DFT results

Q: What does DFT (PBEsol) give for Ba_Ti in C15 TiCo₂ (Fd3̄m) (on 1 of 8 sublattice sites)?
A: The density of states within about 0.4 eV of the Fermi energy is 1.353 states/eV per atom.